Calculated properties

mBEEF gives CsRbNiBi2 [Cmcm, #63] (remark: doubtful: it includes the strain energy of another functional's geometry) an alloy formation enthalpy from the Cmcm parent compounds Cs2NiBi2 and Rb2NiBi2 of -12.14 meV per atom.